Computed values

| formula | space group | method | formation energy from the elements [eV per atom] |
|---|---|---|---|
| B₄PAsSb₂ | Amm2, #38 | vdW-DF2 | 0.26 |